Simulation summary

crystal	space group	system	functional	volume [Å³/atom]
CaAg2Se2	I4/mmm	-	hybrid DFT (HSE06)	22.5
ordered Ba0.5Sr0.5Te	R3m, No. 160	-	DFT (r2SCAN)	40.9
AlZn2La3	P4/mmm, No. 123	-	SG4	25.5
Ag3Y2	I4/mmm, No. 139	-	GAM	24.1
AuAg2Hf	I4/mmm, No. 139	-	DFT (r2SCAN)	17.9
ordered PbSi0.5Ge1.5	P3m1, No. 156	-	DFT-PBEsol	27.9
RhMnTiGe	F-43m, No. 216	-	HISS	12.9
RhIrMoV	Pmmm, No. 47	-	hybrid DFT (HSE06)	13.9
Ga4AlSr	P6/mmm, No. 191	-	DFT (r2SCAN)	20.5
Pb5GeTe6	C2/m	-	SCAN+rVV10	32.5
SnCdSr4P2As2	Pm, No. 6	-	DFT (r2SCAN)	30.4
InAuSe2	R-3m, No. 166	-	DFT (r2SCAN)	27.6
SrCaHf2N4	P4mm	+1.6% biaxial strain in the (001) plane	DFT-PBEsol	16.2
Cu7Te	Fm-3m, No. 225	-	vdW-DF3-opt1	13.1
PbNa2GeSe4	Cm, No. 8	-	DFT-PBEsol	24.4
Al2MgBa2As4	C2/m, No. 12	-	r2SCAN+D3(BJ)-ATM	25.3